Calculated properties

DFT-r2SCAN predicts that an orthorhombic PaCoSi(210) slab [No. 62] (no spin) has a work function of 3.24 eV.

the study of a defect in HSE06 (with r²SCAN+rVV10's lattice and size correction) gives H at an interstitial site (H_i) in tetragonal MgHgTe2 [No. 122] a defect's donor level by HSE06, below the conduction-band bottom of 0.41 eV, a defect's acceptor level by HSE06, above the valence-band top of 1.23 eV, a defect's deepest level by HSE06, from the nearer band edge of 0.41 eV and a formation energy of interstitial H⁺ at the valence-band top, from H2 gas, by HSE06 of 0.79 eV.

DFT-r2SCAN predicts that the (111) surface of Y2Zr2O7 [Fd-3m] (remark: may be polar) has a surface energy of 1.47 J/m2.

DFT-r2SCAN gives SrGa2B2O7 [Cmcm] a formation energy of -2.57 eV/atom.